Task: estimate the r2SCAN result for the (110) surface of TiNi2Cu (P4/mmm) (8.6 Å film).
Answer: mean distance to the nearest neighbour 2.422 Å, distance between the film's outermost nuclei 6.711 Å and shortest distance between two atoms 2.373 Å

Q: What does r2SCAN give for AgIr$_2$LiO$_6$ (R3)?
A: The density of states within about 0.4 eV of the Fermi level is 0.643 states/eV per atom.

Task: estimate the EAM (force field) result for the (010) face of Mo$_2$Ta$_3$W$_2$ (P$\bar{1}$) (11.9 Å thick film) (remark: doubtful: a label or description may not fit the structure that was computed).
Answer: surface energy 2.68 J/m2

Task: estimate the HSE06 result for an Y dopant on an Yb site in PbPdYb (P$\bar{6}$2m) (1 of 9 replaced).
Answer: density of states within about 0.4 eV of the Fermi level 0.437 states/eV per atom

Q: What does r2SCAN give for an Al dopant on an In site in rock-salt InTe (1 of 16 replaced)?
A: The lattice constant a is 6.212 Å, the mean distance from the doped site to its 6 nearest neighbours is 2.939 Å and the change in volume per atom is -0.763 %.

Task: estimate the SCAN result for a Pd dopant on an Ag site in AgW$_4$ (I4/m) (1 of 5 replaced).
Answer: density of states within about 0.4 eV of the Fermi level 0.756 states/eV per atom

Q: What does WC give for the (110) face of As$_2$Mo (C2/m) (12.1 Å thick film)?
A: The calculated band gap is 0.00 eV.
Experiment gives bulk As2Mo (C2/m) a band gap of 0 eV (a metal, no gap).

Q: What does r2SCAN give for a Se dopant on a Cu site (site 1 of 2) in AsCu$_3$S$_4$ (I$\bar{4}$2m) (1 of 12 replaced)?
A: The lattice constant a is 5.258 Å, the lattice constant c is 10.90 Å, the mean distance from the doped site to its 4 nearest neighbours is 2.663 Å and the change in volume per atom is 3.613 %.

Task: estimate the r2SCAN+rVV10 result for the (110) surface of LiMgPdSn (F-43m) (9.1 Å film).
Answer: density of states within about 0.2 eV of the Fermi level 0.317 states/eV per atom

Q: What does PBEsol give for the (100) surface of CoPdNi (C2/m) (15.9 Å film)?
A: The density of states within about 0.2 eV of the Fermi level is 1.030 states/eV per atom, the spin polarisation near the Fermi level is -70.32 % and the largest spin moment on one atom is 1.903 μB.

Q: What does vdW-DF-cx give for the (110) face of FeMnNi$_3$Pt (P4mm) (7.4 Å thick film)?
A: The density of states within about 0.2 eV of the Fermi level is 1.101 states/eV per atom, the spin polarisation near the Fermi level is -33.18 % and the largest spin moment on one atom is 3.925 μB.

Task: estimate the PBEsol result for neutral Xe at an interstitial site in SnYb$_2$ (P6$_3$/mmc) (36 atoms per supercell).
Answer: density of states within about 0.4 eV of the Fermi level 0.241 states/eV per atom